Computed values

* hafnium zirconate [Pc, No. 7], nearest-neighbor La_{Hf}–F_{O} pair, atomically ordered alloy, global-minimum geometry for each charge state q: DD-r2SCAN (remark: not checked against measurements) lowest principal elastic dipole moment at charge 0 (positive sign: defect expands the lattice) 16.3 eV, median of the three elastic dipole tensor eigenvalues for the defect with charge 0 (positive when the crystal tends to expand) 20.2 eV, largest principal value of the elastic dipole tensor in charge state 0 (positive for lattice expansion) 22.1 eV
* anatase (titania), Pt_{i} center, at the energy minimum of the migration path: r2SCAN (remark: not checked against measurements) lowest eigenvalue of the elastic dipole tensor in charge state +2, with the Fermi level at the VBM (positive for lattice expansion) 12.3 eV, intermediate principal value of the force dipole tensor (elastic dipole, positive for dilation of the crystal) in the +2 charge state, EF at the valence band top 14.7 eV, largest elastic dipole eigenvalue at charge +2, Fermi energy at the valence-band maximum (positive if the lattice expands) 14.7 eV